Cd2 Co1 Mg1 O4 (space group #160) by DFT-LDA (remark: not the ground state; doubtful: it includes the strain energy of another functional's geometry) => formation energy -1.35 eV per atom
Sc3Se2S (space group Cmcm) by vdW-DF-C09 => formation energy -1.92 eV per atom